N2H4 adsorbed on bare W(110), coverage 0.88 per nm², intact / r2SCAN+rVV10 / min. d(N–W), adsorbate N to surface W: 2.28 Å / largest change in N–N bond distance upon adsorption: 0.030 Å / maximum change in N–H bond length upon adsorption: 0.009 Å